Calculated properties

Within GGA-PBE, LaSc2AlN4 (#10) (on the lattice of YSc2AlN4) is found to have a Hill shear modulus of 106.4 GPa, a Hill Young's modulus E_H of 277.1 GPa, a Voigt-Reuss-Hill Poisson ratio ν_VRH of 0.302, a longitudinal sound speed in the polycrystalline material of 8.243 km/s, a transverse elastic wave velocity in the polycrystal of 4.393 km/s and a Debye characteristic temperature from elastic data of 643.0 K.